Simulation summary

DFT-r2SCAN run on gold oxide (Au2O3) (Fdd2), for T = 300 K finished: lattice thermal conductivity along the a axis = 51 W/(m·K), κ_lat (b axis) = 38 W/(m·K), lattice thermal conductivity κl in the c direction = 19 W/(m·K)
DFT-r2SCAN run on zinc scandium aluminum oxide (ZnScAlO4) (Imma), for T = 600 K finished: median free path ℓ of the phonons that carry heat = 33 nm, median group velocity vg of the heat carriers = 4.1 km/s, κ-weighted median phonon relaxation time = 7.3 ps
DFT-HSE06 run on intermetallic PrCuPb (P6_3/mmc), electron carriers finished: Seebeck coefficient at 900 K and a carrier concentration of 1e+18 cm⁻³ = -18 μV K⁻¹, Seebeck coefficient at 900 K and a carrier concentration of 1e+19 cm⁻³ = -18 μV K⁻¹, Seebeck coefficient at 900 K and a carrier concentration of 1e+20 cm⁻³ = -18 μV K⁻¹, Seebeck coefficient at 900 K and a carrier concentration of 1e+21 cm⁻³ = -21 μV K⁻¹
r²SCAN+rVV10 run on HfZrS6 (Pm) finished: rms displacement of S along the a axis at 298 K = 0.092 angstrom, rms displacement of S along the b axis at 298 K = 0.094 angstrom, √⟨u_c²⟩ of S at 298 K = 0.100 angstrom